Simulation summary

r²SCAN predicts that an As monovacancy next to As-site C (VAs–CAs) in GaAs (charge 0, atom: Ga with 1 C at 1.98 Å and 2 As at 2.46 Å, 2.0 Å from the defect) has a ground-state Bader charge of Ga of 0.79 e and a defect-induced change in the Bader charge on gallium of 0.12 e.
r²SCAN predicts that O-site As (AsO) in beta-Ga2O3 in C2/m (charge +1, on the O site with 3 Ga at 1.84 to 1.94 Å, atom: Ga with 3 O at 1.85 to 1.90 Å and 1 As at 2.29 Å, 2.3 Å from the defect) has a ground-state Bader charge of Ga of 1.73 e and a defect-induced change in the Bader charge on gallium of -0.27 e.
r²SCAN predicts that interstitial O in wurtzite GaN in P63mc (charge 0, atom: Ga with 1 O at 1.81 Å and 3 N at 1.91 to 1.94 Å, 1.8 Å from the defect) has a ground-state Bader charge of Ga of 1.68 e and a defect-induced change in the Bader charge on gallium of 0.07 e.
r2SCAN on r2SCAN+rVV10 geometries gives a surface Ga atom (bonded to 3 O, and to Cl of the adsorbate; 1.9 Å below the adsorbate-free surface's top heavy atom) beside reacted SiH2Cl2 (split into ClH2Si (on O and Zn) and Cl (on Ga)) on bare amorphous InGaZnO4 (coverage 0.86 per nm²) (remark: one small patch, and a learned potential made the glass; other products may be lower) a ground-state Bader charge of Ga of 1.79 e and a final-state Bader charge of Ga, including the core-hole charge of 2.16 e.